Simulation summary

HfO2(001) (monoclinic, hydroxylated, bridging OH at 7.6 nm⁻²), Hf atom (in C2H6HfN; bonded to N, and to 4 O of the surface) of the adsorbed product of the step O-H* + (O)2Hf(NMe2)2* → (O)3Hf(NMe2)* + HNMe2 (earlier: Hf(NMe2)4 binds at O-H and loses NMe2 as HNMe2, then the grafted group loses NMe2 as HNMe2 to another O-H), areal coverage of 0.95 per square nanometer by HSE06 ΔSCF on r2SCAN+rVV10 geometries (remark: its lab check passed, but had no case like this; its calibration, in a metal, may not carry over; the product may have lower forms; less sure for a transition metal in a compound) → BE(Hf 4f7/2) relative to E_vac of the surface prior to adsorption (single-line experimental calibration) 20.42 eV